Simulation summary

HfHgF6 in R-3 was studied in r²SCAN shifted to the HSE06 gap, where its refractive index for 589 nm light polarised normal to the c axis equals 1.53 and its nc(589 nm) equals 1.55.
Cd2K11Sb5 in P-1 was studied in r²SCAN+rVV10 shifted to the HSE06 gap, where its n at 589 nm along the indicatrix axis 14° from the crystallographic c axis equals 3.07, its refractive index n at 27° from [010] (λ = 589 nm) equals 3.21 and its refractive index n for 589 nm light polarised nearly normal to the b–c plane equals 3.48.
MoUBaO6 in C2/c was studied in r²SCAN+U shifted to the HSE06 gap, where its n at 589 nm along the indicatrix axis 9° from the crystallographic c axis equals 1.99, its refractive index nb at 589 nm equals 2.33 and its refractive index n for 589 nm light polarised nearly normal to the b–c plane equals 2.46.
KBr2F8 in C2/m was studied in r²SCAN+rVV10 shifted to the HSE06 gap, where its n at 589 nm along the indicatrix axis 7° from the crystallographic c axis equals 2.85, its refractive index nb at 589 nm equals 1.86 and its refractive index n for 589 nm light polarised nearly normal to the b–c plane equals 2.60.
Sn2InAgBr6 in R3 was studied in r²SCAN+rVV10 shifted to the HSE06 gap, where its refractive index for 589 nm light polarised normal to the c axis equals 2.56 and its nc(589 nm) equals 2.62.
Within r²SCAN+U shifted to the HSE06 gap, NbCoSrO5 in C2/c is found to have a n at 589 nm along the indicatrix axis 28° from the crystallographic c axis of 2.18, a refractive index nb at 589 nm of 2.28 and a RI at 589 nm (vibration direction 50° from a) of 2.28.
Within r²SCAN shifted to the HSE06 gap, ordered Ge0.25Si0.75 in P-4m2 is found to have a refractive index for 589 nm light polarised normal to the c axis of 3.86 and a nc(589 nm) of 3.87.
Within r²SCAN shifted to the HSE06 gap, Ta2MgS4 in Imm2 is found to have a refractive index for 589 nm light polarised parallel to the a-axis of 5.57, a refractive index nb at 589 nm of 3.34 and a nc(589 nm) of 4.65.
C8H16N6O6S2 in P-1 was studied in r²SCAN+rVV10 shifted to the HSE06 gap, where its refractive index n at 42° from [010] (λ = 589 nm) equals 1.55, its RI at 589 nm (vibration direction 33° from a) equals 1.77 and its n at 589 nm along the indicatrix axis 34° from the crystallographic c axis equals 1.81.
ordered Cs0.75K0.25I in Cmmm was studied in r²SCAN shifted to the HSE06 gap + SOC, where its refractive index for 589 nm light polarised parallel to the a-axis equals 1.75, its refractive index nb at 589 nm equals 1.74 and its nc(589 nm) equals 1.74.
Y5O4F7 in Aea2 was studied in r²SCAN shifted to the HSE06 gap, where its refractive index for 589 nm light polarised parallel to the a-axis equals 1.72, its refractive index nb at 589 nm equals 1.75 and its nc(589 nm) equals 1.75.
KLaZnS3 in Pnma was studied in r²SCAN shifted to the HSE06 gap, where its refractive index for 589 nm light polarised parallel to the a-axis equals 2.38, its refractive index nb at 589 nm equals 2.39 and its nc(589 nm) equals 2.34.